orthorhombic intermetallic SrPdCuAl₅ (Imm2) was studied in r²SCAN, where its bare Drude plasma energy equals 5.23 eV, its lowest unscreened intraband plasma energy over electric-field directions equals 4.77 eV, its lowest-energy plasmon equals 14.19 eV, its absorptance averaged over the solar spectrum in the opaque limit equals 38 %, its visible transmittance T_vis at a film thickness of 10 nm equals 16 % and its width of the hyperbolic region equals 0.00 eV.